Crystal  Symmetry  Functional  Static dielectric constant ε0
CsRbLi2Te2  P4mm  GGA-PBEsol  8.7
Cd₂GeSiN₄  #82  GAM  12.9